First-principles data

LDA gives a two-dimensional (2D) nanosheet of Bi2SeTe2 a calculated minimum direct band gap of 1.233 eV.
PBE+D3 gives a two-dimensional (2D) nanosheet of ordered In0.5Ga0.5Te a calculated minimum direct band gap of 1.348 eV.
PBE+D4 predicts that a sheet of Bi2Se3 has a calculated minimum direct band gap of 1.304 eV.
HSEsol predicts that a two-dimensional (2D) nanosheet of MoSSe (bilayer, one layer rotated by 180°, S directly above Mo) has a calculated minimum direct band gap of 1.645 eV.
rVV10 predicts that a two-dimensional (2D) nanosheet of SnS2 (bilayer, 0° twist, S atop S) has a calculated minimum direct band gap of 1.671 eV.
HSE06 predicts that a sheet of SrPbPI has a calculated minimum direct band gap of 1.731 eV.
LDA (VWN) predicts that a two-dimensional (2D) nanosheet of MoS2 (bilayer, 180° twist, S above a hollow site) has a calculated minimum direct band gap of 1.763 eV.
HSE06 gives a two-dimensional (2D) nanosheet of GeC (bilayer, parallel stacking, C over Ge) a calculated minimum direct band gap of 2.451 eV.
HSE06 gives a two-dimensional (2D) nanosheet of MoTe2 (bilayer, 180° twist, Te above a hollow site) a calculated minimum direct band gap of 1.607 eV.
HSE06 gives a two-dimensional (2D) nanosheet of MoSe2 (bilayer, 0° twist, Se atop Se) a calculated minimum direct band gap of 2.118 eV.
HSE06 gives a two-dimensional (2D) nanosheet of InSe (bilayer, one layer rotated by 180°, Se directly above In) a calculated minimum direct band gap of 1.885 eV.
r2SCAN predicts that a sheet of InS (two layers, turned 180°, S over S) has a calculated minimum direct band gap of 2.050 eV.